Computed values

[r²SCAN+rVV10] bare monoclinic HfO2(-111), F atom (bonded to Xe) of intact adsorbed XeF2, coverage 0.76 per nm² (remark: at best metastable, as a reacted form is lower): bond length d(F-Xe) = 1.96 angstrom, height h above the top non-H atom of the adsorbate-free slab = 3.3 angstrom